Simulation summary

CsLiCdO2 in P3m1 / PBEsol / elastic-constant Debye temperature TD 275.8 K
As2SbSr in No. 12 / HSE06 (remark: doubtful: it includes the strain energy of another functional's geometry) / heat of formation -0.59 eV/atom